{"compound": "cubic FeCoRhGa", "space_group": "#216", "method": "DFT-r2SCAN", "wavelength of the reflectance dip [nm]": 450, "reflectivity at the dip wavelength [%]": 51}
{"compound": "tetragonal YbHgF4", "space_group": "#123", "method": "DFT-r2SCAN", "wavelength of the reflectance dip [nm]": 520, "reflectivity at the dip wavelength [%]": 3}
{"compound": "hexagonal WCo5", "space_group": "#189", "method": "DFT-r2SCAN", "wavelength of the reflectance dip [nm]": 480, "reflectivity at the dip wavelength [%]": 58}
{"compound": "monoclinic Hf2PtAs", "space_group": "#11", "method": "DFT-r2SCAN", "wavelength of the reflectance dip [nm]": 580, "reflectivity at the dip wavelength [%]": 41}
{"compound": "orthorhombic La2Pd3Zn", "space_group": "#69", "method": "DFT-r2SCAN", "wavelength of the reflectance dip [nm]": 510, "reflectivity at the dip wavelength [%]": 44}
{"compound": "orthorhombic MgAuGa", "space_group": "#62", "method": "DFT-r2SCAN", "wavelength of the reflectance dip [nm]": 570, "reflectivity at the dip wavelength [%]": 53}
{"compound": "YMnPt6", "space_group": "P4/mmm", "method": "DFT-r2SCAN", "wavelength of the reflectance dip [nm]": 680, "reflectivity at the dip wavelength [%]": 54}
{"compound": "tetragonal BaZn6Al2", "space_group": "#123", "method": "DFT-r2SCAN", "wavelength of the reflectance dip [nm]": 580, "reflectivity at the dip wavelength [%]": 64}